Computed values

Crystal, Space group, Method, Result
TlFeO2, R32, r2SCAN+U, density 7.52 g/cm³
chromium plutonium vanadium oxide CrPu2VO6, P2_1/c, r²SCAN, density 9.89 g/cm³; energy above competing phases -4 meV/atom; cohesive energy 6.22 eV/atom
Gd2MoO6, Ccce, GGA-PBE, density 6.83 g/cm³; energy above competing phases -17 meV/atom; cohesive energy 6.50 eV/atom
La-Au-Sn compound LaAuSn, P6_3mc, r²SCAN, density 8.63 g/cm³; cohesive energy 4.33 eV/atom; states at Fermi level 0.51 per eV per atom